With EAM (force field), we obtain for TaMo (space group R-3m) (+4.5% biaxial strain in the (0001) plane) a ΔE vs. the undeformed cell of 76.75 meV atom⁻¹ and an average in-plane normal stress (+ tensile, − compressive) of 15.80 GPa. With CHGNet 0.3.0 (machine-learned potential), we obtain for δ-WN (+3% biaxial strain in the (0001) plane, other dimensions held) a ΔE vs. the undeformed cell of 40.79 meV atom⁻¹ and an average in-plane normal stress (+ tensile, − compressive) of 17.72 GPa. Calculations on SnSi2Ge3 (space group Imm2) (-2.4% biaxial strain in the (001) plane) with SevenNet-0 (machine-learned potential) yield a ΔE vs. the undeformed cell of 6.472 meV atom⁻¹ and an average in-plane normal stress (+ tensile, − compressive) of -1.836 GPa. With PBE, we obtain for a two-dimensional (2D) nanosheet of C (-3% biaxial strain in its plane) a ΔE vs. the undeformed cell of 66.05 meV atom⁻¹ and an avg. in-plane σ2D (tension > 0) of -14.30 N/m. Calculations on Al2PAs (space group P-4m2) (+2.4% biaxial strain in the (001) plane, other dimensions held) with PET-MAD-S 1.6 (machine-learned potential) yield a ΔE vs. the undeformed cell of 12.38 meV atom⁻¹ and an average in-plane normal stress (+ tensile, − compressive) of 3.622 GPa. Calculations on cubic K2SnBr6 (space group Fm-3m) (-1.6% biaxial strain in the (001) plane) with SevenNet-0 (machine-learned potential) yield a ΔE vs. the undeformed cell of 0.742 meV atom⁻¹ and an average in-plane normal stress (+ tensile, − compressive) of -0.222 GPa. Calculations on HfZrO4 (hafnium zirconium oxide) (space group P-4m2) (+1.2% uniaxial strain along [001]) with PET-MAD-S 1.6 (machine-learned potential) yield a ΔE vs. the undeformed cell of 1.465 meV atom⁻¹ and a tension-positive uniaxial stress of 3.406 GPa. With PET-OMat-S (machine-learned potential), we obtain for BAl5N5P (space group P3m1) (+0.8% uniaxial strain along [0001]) a ΔE vs. the undeformed cell of 0.767 meV atom⁻¹ and a tension-positive uniaxial stress of 2.728 GPa.